DFT results

1. F at the (20-21)[1-210] symmetric tilt boundary in hexagonal close-packed Ru, occupying Ru lattice sites, 1.39 solutes per nm²: PBEsol + Landauer transport (remark: the same calculation in r2SCAN missed its lab check on pure metals' clean boundaries; may not be converged) solute-induced increase in specific grain boundary resistance 0.073 fΩ m², AR 0.545 fΩ m², mean electron reflection probability 44.9 %, Landauer conductance per unit area 0.8233 ×10¹⁵ S/m²
2. F at the Σ5 (001) twist grain boundary in fcc Ir, substituting for Ir, 2.71 solute atoms per nm²: r2SCAN + Landauer transport (remark: this method missed its lab check on pure metals' clean boundaries; the solute changed the boundary's structure; may not be converged) solute-induced increase in specific grain boundary resistance 0.152 fΩ m², AR 0.756 fΩ m², mean electron reflection probability 60.5 %, Landauer conductance per unit area 0.8001 ×10¹⁵ S/m²
3. Al solute at the bcc Mo Σ17(530)[001] STGB, occupying Mo lattice sites, 3.46 solutes per nm²: LAK + Landauer transport (remark: the same calculation in r2SCAN missed its lab check on pure metals' clean boundaries; may not be converged) solute-induced increase in specific grain boundary resistance 0.255 fΩ m², AR 1.19 fΩ m², mean electron reflection probability 58.0 %, Landauer conductance per unit area 0.4863 ×10¹⁵ S/m²
4. Ti at the coherent Σ3 (112)[1-10] twin STGB of W (bcc), occupying W lattice sites, 2.71 solutes per nm²: PBEsol with spin–orbit coupling + Landauer transport (remark: the same calculation in r2SCAN missed its lab check on pure metals' clean boundaries; the solute hardly binds there; the solute's site lies off the boundary plane; may not be converged) solute-induced increase in specific grain boundary resistance 0.15 fΩ m², AR 1.33 fΩ m², mean electron reflection probability 51.1 %, Landauer conductance per unit area 0.3827 ×10¹⁵ S/m²
5. Ni substituting for Si at the (131) twin boundary in C54 TiSi2, 2.74 solute atoms per nm², with a the shortest axis and c the longest: r2SCAN + Landauer transport (remark: this method missed its lab check on pure metals' clean boundaries; may not be converged) solute-induced increase in specific grain boundary resistance 0.010 fΩ m², AR 1.95 fΩ m², mean electron reflection probability 54.9 %, Landauer conductance per unit area 0.2812 ×10¹⁵ S/m²
6. Mg at the Σ3 (111)[1-10] symmetric tilt grain boundary (coherent twin) in fcc Rh, substituting for Rh, 5.33 solute atoms per nm²: r2SCAN + Landauer transport (remark: this method missed its lab check on pure metals' clean boundaries; may not be converged) solute-induced increase in specific grain boundary resistance 0.362 fΩ m², AR 0.436 fΩ m², mean electron reflection probability 49.1 %, Landauer conductance per unit area 1.127 ×10¹⁵ S/m²
7. W on the Al site at the Σ3 (111)[1-10] symmetric tilt grain boundary of CsCl-type RuAl, segregant areal density 1.62 nm^-2: LAK + Landauer transport (remark: the same calculation in r2SCAN missed its lab check on pure metals' clean boundaries; the solute hardly binds there; the solute's site lies off the boundary plane; may not be converged) solute-induced increase in specific grain boundary resistance -0.070 fΩ m², AR 1.46 fΩ m², mean electron reflection probability 66.9 %, Landauer conductance per unit area 0.4589 ×10¹⁵ S/m²
8. Co at the grain boundary of a Σ3 (112)[1-10] symmetric tilt bicrystal of fcc Cu, occupying Cu lattice sites, 6.39 solutes per nm²: r2SCAN + Landauer transport (remark: this method missed its lab check on pure metals' clean boundaries; the solute hardly binds there; the solute's site lies off the boundary plane; the functionals differ widely on the added resistance; what a magnetic solute adds depends strongly on the functional; may not be converged) solute-induced increase in specific grain boundary resistance 0.118 fΩ m², AR 0.223 fΩ m², mean electron reflection probability 20.1 %, Landauer conductance per unit area 0.9012 ×10¹⁵ S/m²
9. Mn substituting for Al at the Σ3 (112)[1-10] symmetric tilt grain boundary in L12 Al3Sc, 1.22 solute atoms per nm²: PBEsol + Landauer transport (remark: the same calculation in r2SCAN missed its lab check on pure metals' clean boundaries; what a magnetic solute adds depends strongly on the functional; may not be converged) solute-induced increase in specific grain boundary resistance 0.080 fΩ m², AR 1.81 fΩ m², mean electron reflection probability 50.6 %, Landauer conductance per unit area 0.2789 ×10¹⁵ S/m²
10. interstitial H at the Σ5 (310)[001] symmetric tilt grain boundary in θ-CuAl2, segregant areal density 1.1 nm^-2: r2SCAN + Landauer transport (remark: this method missed its lab check on pure metals' clean boundaries; may include another fault beside the boundary; the solute hardly binds there; the solute's site lies off the boundary plane; may not be converged) solute-induced increase in specific grain boundary resistance 0.037 fΩ m², AR 0.539 fΩ m², mean electron reflection probability 33.3 %, Landauer conductance per unit area 0.6178 ×10¹⁵ S/m²
11. Cu at the grain boundary of a Σ3 (112)[1-10] symmetric tilt bicrystal of fcc Al, occupying Al lattice sites, 2.56 solutes per nm²: PBEsol + Landauer transport (remark: the same calculation in r2SCAN missed its lab check on pure metals' clean boundaries; the solute changed the boundary's structure; may not be converged) solute-induced increase in specific grain boundary resistance 0.014 fΩ m², AR 0.309 fΩ m², mean electron reflection probability 31.6 %, Landauer conductance per unit area 1.023 ×10¹⁵ S/m²
12. ruthenium incorporated on the aluminum sublattice at the Σ5 (210) symmetric tilt grain boundary about [001] in CsCl-type NiAl, segregant areal density 2.73 nm^-2: r2SCAN + Landauer transport (remark: this method missed its lab check on pure metals' clean boundaries; may not be converged) solute-induced increase in specific grain boundary resistance 0.164 fΩ m², AR 0.981 fΩ m², mean electron reflection probability 50.0 %, Landauer conductance per unit area 0.5093 ×10¹⁵ S/m²
13. Mn substituting for Co at the Σ3 (112)[1-10] symmetric tilt grain boundary in fluorite CoSi2, 2.89 solute atoms per nm²: PBEsol + Landauer transport (remark: the same calculation in r2SCAN missed its lab check on pure metals' clean boundaries; the solute changed the boundary's structure; what a magnetic solute adds depends strongly on the functional; may not be converged) solute-induced increase in specific grain boundary resistance 0.56 fΩ m², AR 2.17 fΩ m², mean electron reflection probability 63.9 %, Landauer conductance per unit area 0.2950 ×10¹⁵ S/m²